DFT results

r²SCAN shifted to the HSE06 gap gives YSc2NpO8 in Cmmm a n (E ∥ a, λ = 589 nm) of 2.17, a refractive index at 589 nm for light polarized along b of 2.27 and a refractive index at 589 nm for light polarized along c of 2.29.
r²SCAN+rVV10 shifted to the HSE06 gap gives NaReO2F4 in P-42_1m a RI at 589 nm (polarization ⊥ c) of 1.76 and a refractive index at 589 nm for light polarized along c of 1.73.
r²SCAN shifted to the HSE06 gap gives BaTe2O6 in Cmcm a n (E ∥ a, λ = 589 nm) of 2.10, a refractive index at 589 nm for light polarized along b of 1.99 and a refractive index at 589 nm for light polarized along c of 2.07.
r²SCAN+U shifted to the HSE06 gap predicts that AcMn2SnO6 in P1 has an index of refraction at 52° to the b-axis for a wavelength of 589 nm of 2.07, an index of refraction at 589 nm for light polarized 12° from the c-axis of 2.35 and an index of refraction at 13° to the a-axis for a wavelength of 589 nm of 2.42.
r²SCAN+rVV10 shifted to the HSE06 gap gives C5H6O7U in P21 an index of refraction at 25° to the a-axis for a wavelength of 589 nm of 1.66, a refractive index at 589 nm for light polarized along b of 1.70 and an index of refraction at 589 nm for light polarized 40° from the c-axis of 1.78.
r²SCAN shifted to the HSE06 gap predicts that FrSr2AtO6 in R3 has a RI at 589 nm (polarization ⊥ c) of 1.93 and a refractive index at 589 nm for light polarized along c of 1.92.
r²SCAN+U+rVV10 shifted to the HSE06 gap predicts that TiICl2 in P-1 has an index of refraction at 589 nm for light polarized 24° from the c-axis of 2.11, an index of refraction at 12° to the a-axis for a wavelength of 589 nm of 2.18 and an index of refraction at 35° to the b-axis for a wavelength of 589 nm of 2.25.
r²SCAN shifted to the HSE06 gap predicts that Cs2AcPu2O7 in P1 has an index of refraction at 5° to the b-axis for a wavelength of 589 nm of 1.98, an index of refraction at 5° to the a-axis for a wavelength of 589 nm of 2.07 and a refractive index n for 589 nm light polarised normal to (001) of 2.24.